First-principles data

4H-SiC (#186), interstitial Co atom, in the lowest-energy configuration along its migration path by r2SCAN (remark: not checked against measurements) -> V_rel (q = 0) 8.8 Å³
HfO2 (Pca21), interstitial Ca, in the lowest form on its migration path by PBEsol (remark: depends on the cell's size; a rival form or path lies close; not checked against measurements) -> relaxation volume ΔV_rel of the +2 charge state, Fermi energy at the valence band edge 18.5 Å³, relaxation volume in charge state +2 with the Fermi level at the conduction band minimum 22.2 Å³